Relaxed structures from a DFT study of C on As's site at the Al core of the 30° Shockley partial in AlAs (F-43m)

They can include metastable forms and reference structures, such as a clean host or a free molecule. Learned potentials proposed many of the starting structures, and made any amorphous part.

The defect in the dipole's cell (Al288As287C, charge -1), relaxed in r2SCAN:
576
Lattice="21.4726 -19.6914 0.9582 20.3661 19.6914 -0.876 0 0 16.0645" pbc="T T T"
As 12.498 9.456 -0.398
Al 14.841 10.246 -0.261
Al 28.769 10.232 -0.315
As 17.217 6.146 -0.206
As 24.19 6.125 -0.176
Al 26.505 6.934 -0.233
Al 19.544 6.953 -0.173
As 19.512 9.411 -0.188
As 26.467 9.395 -0.236
Al 21.833 10.222 -0.183
As 14.865 12.705 -0.241
Al 17.193 13.518 -0.162
Al 24.144 13.496 -0.178
Al 17.289 3.691 -0.137
Al 24.267 3.666 -0.119
As 21.83 12.682 -0.149
As 17.23 15.979 -0.099
As 24.163 15.957 -0.103
Al 19.571 16.805 -0.057
Al 15.24 0.423 0.041
Al 22.082 0.395 0.031
As 12.994 -0.456 0.128
Al 26.973 -2.872 0.196
As 31.682 -3.59 0.299
Al 13.017 -2.921 0.282
Al 10.743 -6.308 0.465
Al 31.687 -6.062 0.454
As 10.778 -3.894 0.471
As 8.4 -7.014 0.593
Al 6.095 -2.899 0.709
Al 34.027 -2.853 0.79
As 6.146 -0.425 0.848
Al 3.903 0.445 0.955
As 41.258 -0.423 1.055
Al 38.949 0.402 1.11
As 34.2 -0.4 1.222
As 4.232 2.888 1.206
Al 6.592 3.693 1.272
As 6.652 6.152 1.373
Al 34.543 3.734 1.465
As 34.585 6.189 1.508
As 32.236 3.011 1.634
Al 8.998 6.948 1.553
Al 11.345 10.282 1.605
As 11.438 2.828 1.664
As 13.7 6.156 1.702
Al 29.956 7.002 1.657
As 29.938 9.451 1.676
As 9.595 -0.61 1.757
Al 13.761 3.696 1.782
Al 27.742 3.651 1.817
As 20.709 6.132 1.844
As 27.67 6.121 1.765
Al 23.03 6.943 1.833
Al 16.036 6.964 1.788
As 16.016 9.422 1.76
As 22.992 9.402 1.822
Al 18.344 10.235 1.816
Al 25.309 10.211 1.782
As 18.356 12.695 1.848
As 25.296 12.671 1.814
As 30.082 -0.441 1.923
As 25.431 2.847 1.893
As 18.462 2.863 1.894
Al 20.784 3.674 1.906
Al 20.678 13.511 1.868
As 20.719 15.973 1.946
Al 23.042 16.803 1.93
As 23.272 -0.426 2.04
Al 25.586 0.388 2.005
As 16.31 -0.409 2.104
Al 11.784 0.412 2.054
Al 18.618 0.41 2.058
As 18.749 -16.823 2.201
Al 21.063 -15.99 2.165
As 21.14 -13.529 2.245
As 21.101 -3.69 2.18
Al 16.446 -2.868 2.214
Al 23.429 -2.881 2.179
Al 16.525 -12.695 2.305
Al 23.463 -12.706 2.254
As 16.532 -10.236 2.331
As 23.492 -10.246 2.283
Al 18.847 -9.421 2.285
Al 25.821 -9.428 2.325
As 18.828 -6.962 2.269
As 25.818 -6.969 2.298
Al 21.148 -6.148 2.251
As 14.144 -3.703 2.31
As 28.112 -3.693 2.275
Al 30.439 -2.843 2.27
Al 32.213 0.654 2.302
Al 14.183 -6.164 2.352
Al 28.152 -6.149 2.362
Al 9.56 -3.013 2.397
As 30.494 -10.269 2.467
Al 11.895 -9.454 2.464
As 11.881 -7.003 2.496
As 32.835 -6.936 2.509
Al 7.237 -6.206 2.612
Al 35.179 -6.156 2.722
As 7.248 -3.753 2.668
Al 7.495 0.419 2.737
As 35.229 -3.698 2.798
Al 37.577 -2.891 2.898
As 2.831 -0.423 2.97
Al 0.535 0.417 3.024
As 37.813 -0.435 3.108
Al 35.509 0.365 3.2
As 7.815 2.829 3.266
As 35.662 2.851 3.438
Al 33.434 6.989 3.538
Al 10.185 3.602 3.606
As 10.179 6.084 3.592
As 12.508 9.426 3.641
Al 31.148 3.814 3.675
As 31.104 6.252 3.661
Al 12.508 6.954 3.694
Al 28.779 10.243 3.698
As 28.896 2.845 3.828
As 14.941 2.869 3.833
As 17.209 6.139 3.812
As 24.197 6.127 3.838
Al 26.513 6.938 3.781
Al 19.538 6.952 3.844
As 19.51 9.413 3.828
As 26.475 9.401 3.778
Al 14.844 10.24 3.761
Al 21.833 10.227 3.833
As 14.865 12.701 3.787
Al 24.157 13.508 3.837
As 21.958 2.852 3.922
Al 17.278 3.681 3.883
Al 24.271 3.666 3.897
As 21.839 12.69 3.867
Al 17.195 13.513 3.863
As 24.202 15.975 3.912
Al 22.115 0.396 4.042
Al 29.011 0.364 3.979
As 17.247 15.972 3.954
Al 19.575 16.801 3.975
As 19.809 -0.419 4.058
As 26.703 -0.429 4.057
Al 15.085 0.419 4.078
As 22.215 -16.812 4.168
Al 17.595 -16 4.226
Al 24.545 -15.981 4.179
As 17.622 -3.692 4.216
As 24.594 -3.698 4.22
Al 19.937 -2.875 4.184
As 12.747 -0.422 4.191
As 17.667 -13.531 4.298
As 24.624 -13.522 4.266
Al 19.981 -12.707 4.262
Al 26.958 -12.703 4.33
As 20.002 -10.244 4.291
As 26.996 -10.239 4.348
Al 22.324 -9.425 4.288
As 15.358 -6.973 4.343
As 22.313 -6.966 4.269
Al 17.668 -6.15 4.279
Al 24.643 -6.155 4.294
Al 12.958 -2.878 4.302
Al 26.923 -2.875 4.259
As 13.072 -10.256 4.44
Al 15.377 -9.43 4.352
As 29.347 -6.944 4.403
As 31.699 -3.585 4.4
Al 29.333 -9.416 4.453
Al 10.689 -6.149 4.489
Al 31.679 -6.072 4.489
As 10.644 -3.656 4.501
As 8.393 -6.993 4.607
Al 6.161 -2.897 4.722
Al 34.079 -2.856 4.817
As 6.428 -0.43 4.816
Al 4.083 0.414 4.942
Al 32.287 0.657 4.895
As 41.208 -0.425 5.091
Al 38.909 0.41 5.159
As 4.261 2.871 5.214
As 34.429 -0.447 5.251
Al 6.609 3.682 5.272
As 6.661 6.145 5.378
Al 34.57 3.748 5.475
As 34.595 6.199 5.529
Al 9.002 6.947 5.564
Al 11.344 10.282 5.628
As 11.394 2.798 5.708
As 32.283 2.994 5.655
As 13.687 6.139 5.737
Al 29.951 7.012 5.685
As 29.936 9.458 5.694
Al 13.738 3.671 5.814
Al 27.733 3.658 5.832
As 27.666 6.127 5.786
Al 23.031 6.941 5.845
Al 16.028 6.953 5.807
As 16.012 9.413 5.782
As 22.991 9.4 5.835
Al 18.342 10.23 5.835
Al 25.307 10.207 5.795
As 25.291 12.665 5.833
As 25.424 2.848 5.914
As 18.467 2.863 5.906
Al 20.788 3.674 5.918
As 20.711 6.132 5.856
As 18.357 12.69 5.87
Al 20.679 13.51 5.884
Al 23.046 16.808 5.94
As 30.294 -0.376 5.985
Al 18.631 0.409 6.039
As 20.723 15.972 5.971
As 16.329 -0.416 6.055
As 23.254 -0.428 6.077
Al 25.56 0.389 6.057
As 18.741 -16.817 6.223
Al 21.057 -15.987 6.186
As 21.102 -3.69 6.211
Al 16.446 -2.873 6.209
Al 23.43 -2.881 6.223
As 21.138 -13.525 6.263
Al 16.533 -12.689 6.323
Al 23.46 -12.697 6.273
As 23.494 -10.237 6.299
Al 18.849 -9.419 6.306
Al 25.824 -9.418 6.346
As 18.828 -6.96 6.292
As 25.828 -6.958 6.318
Al 21.148 -6.147 6.273
As 14.145 -3.711 6.285
As 28.141 -3.669 6.305
Al 11.655 0.398 6.273
As 16.535 -10.232 6.354
Al 11.896 -9.459 6.447
As 11.884 -7.009 6.442
Al 14.187 -6.17 6.35
Al 28.165 -6.132 6.396
Al 30.472 -2.804 6.385
As 30.495 -10.27 6.485
As 32.832 -6.937 6.534
Al 7.232 -6.218 6.639
Al 9.532 -3.009 6.633
As 7.225 -3.769 6.721
Al 35.174 -6.155 6.751
As 35.219 -3.696 6.845
Al 37.564 -2.882 6.935
As 2.862 -0.415 6.92
Al 0.559 0.418 7.002
Al 7.363 0.446 6.96
As 37.765 -0.423 7.167
As 9.537 -0.601 7.255
Al 35.462 0.427 7.303
As 7.777 2.866 7.304
As 35.663 2.888 7.472
Al 10.163 3.624 7.638
As 10.171 6.103 7.613
Al 33.428 6.996 7.555
Al 31.122 3.757 7.664
As 31.111 6.21 7.666
Al 12.5 6.977 7.72
As 12.495 9.457 7.679
Al 28.769 10.234 7.717
As 28.872 2.841 7.846
As 14.966 2.867 7.846
As 17.217 6.145 7.828
Al 26.504 6.937 7.799
As 19.512 9.41 7.844
As 26.466 9.397 7.795
Al 14.841 10.242 7.781
Al 21.833 10.222 7.849
As 14.864 12.7 7.807
As 21.951 2.853 7.94
Al 17.289 3.691 7.895
Al 24.266 3.667 7.917
As 24.189 6.126 7.856
Al 19.544 6.953 7.859
As 21.83 12.682 7.885
Al 17.192 13.516 7.882
Al 24.144 13.496 7.854
As 24.163 15.957 7.931
Al 29.092 0.374 7.987
As 17.227 15.975 7.99
Al 19.57 16.804 8
As 19.767 -0.416 8.081
As 26.765 -0.422 8.059
Al 15.239 0.423 8.071
Al 22.082 0.396 8.066
As 22.222 -16.812 8.179
Al 24.553 -15.982 8.185
As 17.597 -3.687 8.233
As 24.638 -3.684 8.25
Al 19.913 -2.872 8.2
As 12.993 -0.455 8.159
Al 17.603 -15.992 8.255
As 17.672 -13.526 8.319
As 24.628 -13.522 8.274
Al 19.985 -12.703 8.282
Al 26.964 -12.709 8.341
As 20.009 -10.241 8.309
Al 22.331 -9.42 8.307
As 22.322 -6.96 8.286
Al 17.655 -6.147 8.297
Al 24.652 -6.142 8.315
Al 13.016 -2.921 8.312
Al 26.992 -2.869 8.319
As 26.998 -10.244 8.363
Al 15.365 -9.425 8.37
As 15.341 -6.965 8.362
As 29.348 -6.941 8.431
As 13.051 -10.235 8.458
Al 29.331 -9.409 8.47
Al 10.743 -6.308 8.496
Al 31.688 -6.069 8.526
As 10.777 -3.894 8.501
As 31.678 -3.598 8.522
As 8.4 -7.014 8.623
Al 6.095 -2.899 8.742
Al 34.034 -2.842 8.853
As 6.145 -0.424 8.883
Al 3.904 0.447 8.99
As 41.265 -0.424 9.098
As 34.2 -0.387 9.241
Al 38.958 0.403 9.165
As 4.234 2.891 9.24
Al 6.593 3.699 9.306
As 6.655 6.159 9.407
Al 34.544 3.733 9.514
As 34.586 6.188 9.545
Al 8.999 6.96 9.59
As 11.439 2.827 9.698
As 32.235 3.018 9.66
As 13.703 6.153 9.743
Al 29.956 7.004 9.688
As 29.938 9.453 9.707
Al 11.326 10.34 9.669
As 9.595 -0.61 9.789
Al 13.762 3.694 9.818
As 27.666 6.133 9.8
Al 16.038 6.964 9.823
As 16.018 9.421 9.799
Al 25.309 10.213 9.813
As 25.298 12.672 9.845
As 18.461 2.863 9.925
As 25.428 2.85 9.928
Al 20.782 3.675 9.937
Al 27.736 3.667 9.859
As 20.709 6.133 9.875
Al 23.029 6.944 9.864
As 22.993 9.403 9.853
Al 18.346 10.232 9.851
As 18.357 12.691 9.887
Al 20.678 13.509 9.904
As 30.141 -0.573 10.012
As 20.725 15.97 9.991
Al 23.045 16.803 9.967
As 16.308 -0.411 10.135
As 23.268 -0.424 10.075
Al 11.785 0.412 10.086
Al 18.615 0.41 10.088
Al 25.584 0.39 10.051
As 18.752 -16.823 10.243
Al 21.066 -15.988 10.204
As 21.093 -3.69 10.215
Al 16.443 -2.869 10.243
Al 23.419 -2.879 10.222
As 21.143 -13.527 10.28
Al 16.525 -12.695 10.34
Al 23.466 -12.702 10.289
As 23.497 -10.242 10.317
Al 18.846 -9.421 10.319
As 18.826 -6.962 10.301
As 25.825 -6.961 10.333
Al 21.146 -6.147 10.284
As 14.142 -3.703 10.341
Al 32.202 0.665 10.33
As 16.532 -10.236 10.365
Al 25.827 -9.418 10.363
Al 14.182 -6.165 10.383
Al 28.157 -6.122 10.429
As 28.23 -3.674 10.364
Al 9.562 -3.013 10.428
As 30.495 -10.254 10.505
Al 11.895 -9.453 10.496
As 11.881 -7.002 10.528
As 32.794 -6.864 10.609
Al 7.238 -6.206 10.644
As 7.251 -3.753 10.699
Al 30.687 -2.991 10.743
Al 35.151 -6.141 10.753
Al 7.497 0.422 10.769
As 35.14 -3.692 10.888
Al 37.509 -2.887 10.97
As 2.834 -0.422 11.006
As 37.786 -0.434 11.146
Al 0.538 0.419 11.065
Al 35.461 0.325 11.264
As 7.817 2.832 11.298
As 35.65 2.824 11.485
Al 10.187 3.606 11.638
As 10.181 6.089 11.624
Al 33.431 6.991 11.571
Al 31.142 3.814 11.702
As 31.102 6.253 11.691
Al 12.507 6.966 11.727
As 12.506 9.441 11.673
Al 28.78 10.243 11.73
As 17.212 6.137 11.845
Al 26.508 6.947 11.813
As 26.473 9.408 11.811
Al 14.841 10.255 11.793
As 14.849 12.713 11.819
As 28.894 2.838 11.851
As 14.943 2.865 11.865
Al 17.279 3.68 11.915
Al 24.266 3.671 11.927
As 24.195 6.131 11.87
Al 19.54 6.95 11.877
As 19.514 9.41 11.86
Al 21.836 10.225 11.865
As 21.843 12.687 11.899
Al 17.18 13.511 11.895
Al 24.16 13.507 11.869
As 24.211 15.974 11.944
Al 29.033 0.35 11.985
As 21.953 2.855 11.954
As 17.231 15.969 11.988
Al 19.562 16.803 12.007
As 19.801 -0.419 12.089
As 26.713 -0.437 12.084
Al 15.086 0.416 12.11
Al 22.105 0.399 12.071
As 22.221 -16.809 12.204
Al 24.551 -15.973 12.213
As 17.614 -3.693 12.248
As 24.595 -3.697 12.249
Al 19.926 -2.874 12.215
As 12.747 -0.423 12.223
Al 17.582 -16.011 12.265
As 17.663 -13.54 12.333
As 24.635 -13.51 12.299
Al 19.977 -12.711 12.295
As 20.001 -10.247 12.324
Al 22.323 -9.426 12.32
As 22.31 -6.967 12.301
Al 17.666 -6.151 12.311
Al 24.639 -6.152 12.325
Al 12.958 -2.879 12.334
Al 26.936 -2.895 12.284
Al 26.97 -12.679 12.363
As 27.023 -10.209 12.38
Al 15.376 -9.429 12.384
As 15.356 -6.973 12.375
As 29.418 -6.867 12.433
As 13.07 -10.255 12.472
Al 29.362 -9.348 12.485
Al 10.689 -6.148 12.521
Al 31.675 -5.653 12.504
As 10.645 -3.655 12.533
C 31.685 -3.617 12.463
As 8.394 -6.993 12.639
Al 33.629 -2.996 12.776
Al 6.167 -2.897 12.754
As 6.432 -0.429 12.848
Al 32.284 0.68 12.918
Al 4.087 0.416 12.975
As 41.195 -0.424 13.123
Al 38.89 0.402 13.193
As 4.265 2.875 13.246
As 34.341 -0.567 13.266
Al 6.612 3.689 13.303
As 6.665 6.153 13.409
Al 34.563 3.75 13.507
As 34.593 6.201 13.561
Al 9.005 6.962 13.592
Al 11.331 10.347 13.629
As 11.396 2.797 13.738
As 32.276 3.007 13.687
Al 29.951 7.01 13.717
As 29.936 9.457 13.727
Al 13.739 3.668 13.843
Al 27.728 3.665 13.845
As 13.691 6.134 13.76
As 27.663 6.132 13.814
Al 16.029 6.955 13.837
As 16.014 9.415 13.809
Al 25.308 10.208 13.83
As 18.466 2.863 13.939
As 25.42 2.85 13.939
As 20.711 6.132 13.89
Al 23.03 6.942 13.879
As 22.992 9.4 13.87
Al 18.344 10.229 13.865
As 18.358 12.688 13.895
As 25.293 12.666 13.866
Al 20.68 13.508 13.913
Al 30.642 -2.921 14.031
As 30.314 -0.441 13.954
Al 20.787 3.675 13.952
As 20.731 15.97 13.99
Al 23.051 16.808 13.966
As 16.328 -0.417 14.088
As 23.244 -0.428 14.102
Al 18.629 0.409 14.072
Al 25.549 0.389 14.063
Al 21.054 -15.988 14.219
As 21.09 -3.692 14.239
Al 16.444 -2.874 14.243
Al 23.414 -2.882 14.238
As 18.738 -16.824 14.256
As 21.137 -13.526 14.295
Al 23.46 -12.696 14.304
As 23.497 -10.236 14.33
Al 18.847 -9.42 14.337
As 18.825 -6.961 14.324
As 25.831 -6.955 14.344
Al 21.144 -6.149 14.304
As 14.143 -3.711 14.319
As 28.215 -3.657 14.29
Al 11.656 0.398 14.306
Al 16.53 -12.69 14.355
As 16.534 -10.232 14.386
Al 25.828 -9.413 14.374
Al 14.186 -6.17 14.383
Al 28.166 -6.113 14.395
As 30.5 -10.252 14.51
Al 11.894 -9.458 14.479
As 11.883 -7.008 14.475
As 32.802 -6.861 14.496
Al 7.233 -6.218 14.672
Al 9.534 -3.009 14.666
Al 35.146 -6.128 14.783
As 7.228 -3.77 14.754
As 35.117 -3.675 14.789
Al 37.486 -2.885 14.928
As 2.861 -0.415 14.949
Al 0.557 0.417 15.029
Al 7.365 0.446 14.991
As 37.723 -0.427 15.189
As 9.538 -0.601 15.288
Al 35.396 0.386 15.289
As 7.778 2.867 15.335
As 35.647 2.858 15.493
As 10.171 6.104 15.638
Al 33.425 6.999 15.586
Al 10.164 3.625 15.667
Al 31.121 3.752 15.699
As 31.11 6.207 15.7
Al 12.501 6.977 15.733
As 28.869 2.839 15.849
Al 29.067 0.372 15.911
As 14.966 2.866 15.878
As 21.952 2.853 15.973
As 19.767 -0.416 16.114
As 26.746 -0.423 16.061
As 22.224 -16.813 16.208
Al 24.554 -15.982 16.216
Al 19.913 -2.872 16.232
Al 17.587 -16.004 16.281
As 17.665 -13.535 16.349
As 24.629 -13.523 16.305
Al 19.979 -12.708 16.312
As 20.006 -10.245 16.339
Al 22.328 -9.424 16.336
As 22.32 -6.964 16.316
Al 17.655 -6.147 16.33
Al 24.649 -6.147 16.336
As 17.597 -3.687 16.267
As 24.626 -3.689 16.252
Al 26.965 -12.709 16.371
As 26.999 -10.245 16.392
Al 15.364 -9.425 16.401
As 15.34 -6.965 16.395
As 29.349 -6.941 16.441
As 13.049 -10.234 16.49
Al 29.333 -9.409 16.496
